First-principles data

When Cd₂ZnBeSe₄ (I4̄) is calculated with DFT-r2SCAN, the formation energy per atom is -0.8 eV per atom. When Sr8GaV3O16 (C2/m) is calculated with r2SCAN+U (remark: the magnetic order is undecided), the max. atomic moment is 0.76 Bohr magnetons, the saturation magnetization is 0.06 T and the lowest energy among non-FM spin configurations, referenced to FM is 0.0 meV per magnetic atom. When Al₈P₆Te₃ (P3m1) is calculated with DFT-r2SCAN, the theoretical density is 3.32 g/cm3, the energy relative to the most stable decomposition products is 108 meV atom⁻¹ and the cohesive energy (E_coh) is 3.88 eV per atom. When CsPaO3 (Pm-3m) is calculated with DFT-PBEsol, the volume is 17 Å3/atom.